Formula & Space group & Method & Result \\
\hline
BaPr2FeS5 & I4/mcm & r²SCAN & band centre from the valence band top (filled shells, S 3p) -3.41 eV \\
tetragonal Cs$_{2}$NpBr$_{2}$Cl$_{4}$ & #139 & r²SCAN+U & band centre from the valence band top (filled shells, Br 4p) -1.00 eV; electrons per atom (filled shells, Cl 3p) 5.4; band centre from the valence band top (filled shells, Cl 3p) -1.62 eV \\
tetragonal Ag$_{2}$MnSiSe$_{4}$ & #121 & r²SCAN+rVV10 & band centre from the valence band top (filled shells, Se 4p) -3.07 eV \\
orthorhombic Li$_{5}$AsS$_{4}$Br$_{2}$ & #38 & r²SCAN & band centre from the valence band top (filled shells, Br 4p) -1.65 eV \\
trigonal rubidium yttrium mercury chloride RbYHgCl$_{6}$ & #163 & r²SCAN+rVV10 & band centre from the valence band top (filled shells, Cl 3p) -1.36 eV \\
hexagonal ordered W$_{0.25}$Mo$_{0.75}$Se$_{0.5}$S$_{1.5}$ & #187 & r²SCAN+rVV10 & band centre from the valence band top (filled shells, S 3p) -4.09 eV \\
tetragonal copper zinc zirconium sulfide Cu$_{2}$ZnZrS$_{4}$ & #121 & r²SCAN & band centre from the valence band top (filled shells, S 3p) -3.58 eV \\
monoclinic CeSe2Br2 & No. 12 & r²SCAN+rVV10 & band centre from the valence band top (filled shells, Br 4p) -2.54 eV \\
SrLaAgS3 & Pnma & r²SCAN & band centre from the valence band top (filled shells, S 3p) -2.30 eV \\
tetragonal potassium tin iodide KSn$_{2}$I$_{5}$ & #140 & r²SCAN+rVV10 & band centre from the valence band top (filled shells, I 5p) -1.62 eV \\
orthorhombic Ba$_{3}$AlSe$_{4}$Cl & #62 & r²SCAN+rVV10 & band centre from the valence band top (filled shells, Cl 3p) -3.14 eV \\
orthorhombic rubidium gallium bromide RbGaBr$_{4}$ & #62 & r²SCAN+rVV10 & band centre from the valence band top (filled shells, Br 4p) -1.14 eV \\